Task: estimate the r2SCAN result for an O atom (bonded to 1 In, 2 Ga and 1 Zn; 2.79 Å from the defect) at an O vacancy holding one H (charge +1; as H on metal; the missing O was bonded to 2 Ga and 1 Zn; nearest metals Ga at 1.8 Å, Ga at 2.0 Å, Zn at 2.7 Å, Zn at 2.9 Å and Zn at 3.2 Å) in non-crystalline InGaZnO₄ formed by cooling at 3 kelvin per picosecond (remark: not checked against measurements; a learned potential made the glass; without the cell's charged background, about 0.2 eV higher per unit of positive charge; with the core hole its sign may differ).
Answer: initial-state O 1s binding-energy shift (relative to its element's mean in the defect-free film) 0.44 eV and initial-state O 1s binding-energy shift (relative to the same atom without the defect) 0.46 eV

Task: estimate the r2SCAN result for an O atom (bonded to 1 Ga and 2 Zn; to 1 Ga and 3 Zn without the defect; 3.52 Å from the defect) at an O vacancy holding two H (charge +2; as one H on metal and a hydroxyl; the missing O was bonded to 1 Ga and 3 Zn; nearest metals Ga at 1.7 Å, Zn at 2.0 Å, Zn at 2.1 Å, Zn at 2.4 Å and Ga at 3.3 Å) in amorphous phase of In-Ga-Zn-O with 1:3:6 cation stoichiometry (remark: not checked against measurements; a learned potential made the glass; includes a lasting rearrangement of the glass; without the cell's charged background, about 0.2 eV higher per unit of positive charge; with the core hole its sign may differ).
Answer: initial-state O 1s binding-energy shift (relative to its element's mean in the defect-free film) -0.30 eV and initial-state O 1s binding-energy shift (relative to the same atom without the defect) -0.57 eV